First-principles data

Compound; System; Functional; Remark; net number of unpaired spins at a separation of 0.6 Å
Si–Pb pair (neutral atoms, isolated); lowest state identified, spin-unrestricted SCF; scalar-relativistic CCSD(T); "less sure, as one determinant describes the pair poorly; unlike r2SCAN's"; 0.00